A manganese-for-gallium substitution in Al7 Ga1 N8 in Cm (ordered alloy, at the chemical-potential limit that minimizes the defect formation energy, μ_Mn = -0.43 eV and μ_Ga = -0.27 eV referenced to the elements) was studied in r2SCAN with HSE06 band edges (remark: not checked against measurements), where its E_form at the VBM (q = +2) equals -1.46 eV, its E_form at the VBM (q = +1) equals -0.31 eV, its E_form at the VBM (q = 0) equals 1.44 eV, its E_form at the VBM (q = -1) equals 4.07 eV, its E_form at the VBM (q = -2) equals 10.11 eV and its formation energy (EF = Eg/2) equals 1.44 eV.

Within r2SCAN with HSE06 band edges + a polaron self-interaction correction, Li on Zr's site in ZrSiO4 in I41/amd (in the growth that favours it most, with chemical potentials relative to the elements of -3.11 eV for Li and -9.26 eV for Zr) (remark: not checked against measurements) is found to have an E_form at the VBM (q = -2) of 9.73 eV.